DFT results

Calculations on Ag2Al2S3Te (No. 5) (+0.8% uniaxial strain along [001]) with HSE06 hybrid DFT yield a me* of 0.22 m₀. Calculations on Ga3Al2P4Sb (No. 44) (+4.5% biaxial strain in the (001) plane, other dimensions held) with r2SCAN meta-GGA yield a me* of 0.13 m₀. Calculations on C6H6BrN (No. 11) (at 1.5 GPa) with PBEsol+D3 (remark: doubtful) yield a me* of 3.19 m₀. Calculations on Cs2La2TeSe3 (P3m1) (+2% biaxial strain in the (11-20) plane) with GGA-PBEsol (remark: doubtful) yield a me* of 0.57 m₀. Calculations on ordered Sc0.8Ga0.2N (No. 87) with r2SCAN meta-GGA (remark: doubtful) yield a me* of 0.36 m₀. With AK13, we obtain for Rb2MnI4 (No. 139) (remark: not the ground state) a me* of 1.35 m₀. Calculations on thortveitite-type In2Si2O7 (-1.5% biaxial strain in the (010) plane) with HSE06 hybrid DFT yield a me* of 0.38 m₀. With MN15-L, we obtain for BaCdAsF (No. 129) a me* of 0.26 m₀. Calculations on Ca3Mg2Cu2As4 (No. 164) with SCAN yield a me* of 0.42 m₀. With vdW-DF2, we obtain for Pb3SnMgTe5 (No. 160) a me* of 0.15 m₀. Calculations on Bi2Si2O7 (No. 12) with mBJ yield a me* of 0.81 m₀. With DFT-LDA, we obtain for 4H-GeC (P63mc) a me* of 0.36 m₀. Calculations on AuTaBr6 (No. 148) (at 2 GPa) with HSE06 hybrid DFT yield a me* of 0.74 m₀. With HLE16, we obtain for AgAl3In2Se8 (P-4) a me* of 0.31 m₀. With MS2, we obtain for AgAlSnTe4 (No. 82) a me* of 0.40 m₀. With SCAN, we obtain for a sheet of ScAlCl6 (+1.5% biaxial strain in its plane) a me* of 2.02 m₀. With HSE06+D3, we obtain for In2Al2STe3 (No. 156) a me* of 0.22 m₀. With DFT-LDA, we obtain for CdMnS2 (No. 8) (-1% biaxial strain in the (100) plane) a me* of 1.23 m₀. With GGA-PBEsol, we obtain for CsNa2SbSe4 (No. 121) (+0.8% uniaxial strain along [100]) a me* of 0.72 m₀. Calculations on SrPbIn2Al2Te8 (No. 89) with GGA-PBEsol (remark: doubtful) yield a me* of 0.24 m₀. Calculations on HfPt2S2Se4 (No. 8) with rev-vdW-DF2 yield a me* of 0.35 m₀. Calculations on CaPbTl2Se2I2 (No. 160) with r2SCAN+rVV10 yield a me* of 0.57 m₀. Calculations on BeZn3TeS3 (No. 44) (Cm order with 42% unlike pairs) with rSCAN yield a me* of 0.24 m₀. With HSE06 hybrid DFT, we obtain for ordered RbTe0.75Se0.25 (No. 6) (-1.5% biaxial strain in the (001) plane) a me* of 0.80 m₀.